compound	system	method	remark	initial-state C 1s binding-energy shift caused by the defect (mean over 4 atoms 3.1 Å from the defect's centre, the higher in value of 2 sorts there) [eV]	initial-state O 1s binding-energy shift caused by the defect (mean over 2 atoms 3.2 Å from the defect's centre) [eV]
model 2 of SiO₂ on polar 4H-SiC surfaces	C dangling bond (backed by three Si) (charge -1; 0.8 Å into the 4H-SiC from the interface at the C face (000-1) of 4H-SiC; nearest its centre are C at 0.0 Å, Si at 1.8 Å and Si at 1.8 Å) in a stack	PBEsol on HSE06 geometries	atoms' shifts narrowly missed their lab check; one small model of the interface	-0.55	-0.53